crystal; space group; case; functional; E_vac − E_VBM [eV]
Bi1 I1 Mg1 Sr1; R3̄m, No. 166; sheet, 1L nanosheet; HLE17; 6.11